Ba₂OTe (space group P4/nmm) / DD-RSH-CAM with spin-orbit coupling / theoretical excess of the least direct gap over the band gap by DD-RSH-CAM: 0.00 eV
Y₄Al₂O₉ (yttrium aluminum monoclinic) (space group P2₁/c) / DD-RSH-CAM with spin-orbit coupling / theoretical excess of the least direct gap over the band gap by DD-RSH-CAM: 0.07 eV
ABW-type RbAlSiO₄ / DD-RSH-CAM with spin-orbit coupling / theoretical excess of the least direct gap over the band gap by DD-RSH-CAM: 0.00 eV
hexagonal yttrium indium oxide (space group P6₃cm) / DD-RSH-CAM with spin-orbit coupling / theoretical excess of the least direct gap over the band gap by DD-RSH-CAM: 0.30 eV
3R-copper(I) aluminate / DD-RSH-CAM with spin-orbit coupling / theoretical excess of the least direct gap over the band gap by DD-RSH-CAM: 0.89 eV
Li₃DyP₂ (space group P3̄m1) / DD-RSH-CAM (remark: 4f levels left out) / theoretical excess of the least direct gap over the band gap by DD-RSH-CAM: 0.99 eV
ordered Ga₀.₇₅Al₀.₂₅P (space group I4̄2m) / DD-RSH-CAM with spin-orbit coupling / theoretical excess of the least direct gap over the band gap by DD-RSH-CAM: 0.00 eV
Ruddlesden-Popper strontium orthotitanate (space group I4/mmm) / DD-RSH-CAM with spin-orbit coupling / theoretical excess of the least direct gap over the band gap by DD-RSH-CAM: 0.21 eV
cubic barium tin oxide / DD-RSH-CAM with spin-orbit coupling / theoretical excess of the least direct gap over the band gap by DD-RSH-CAM: 0.33 eV
ordered MgTe₀.₅Se₀.₅ (space group R3m) / DD-RSH-CAM with spin-orbit coupling / theoretical excess of the least direct gap over the band gap by DD-RSH-CAM: 0.00 eV
spinel cadmium indate / DD-RSH-CAM with spin-orbit coupling / theoretical excess of the least direct gap over the band gap by DD-RSH-CAM: 0.09 eV
Ba₃SiO₅ (tribarium silicate) (space group I4/mcm) / DD-RSH-CAM with spin-orbit coupling / theoretical excess of the least direct gap over the band gap by DD-RSH-CAM: 0.03 eV
Cs₂Mg₃Te₄ (space group Ibam) / DD-RSH-CAM with spin-orbit coupling / theoretical excess of the least direct gap over the band gap by DD-RSH-CAM: 0.12 eV
ZnIn2Te4 (space group I-4) / DD-RSH-CAM with spin-orbit coupling / theoretical excess of the least direct gap over the band gap by DD-RSH-CAM: 0.00 eV
CuBeGaSe₃ (space group Cc) / DD-RSH-CAM with spin-orbit coupling / theoretical excess of the least direct gap over the band gap by DD-RSH-CAM: 0.00 eV
Pb₂TeO₅ (space group C2/c) / DD-RSH-CAM with spin-orbit coupling / theoretical excess of the least direct gap over the band gap by DD-RSH-CAM: 0.31 eV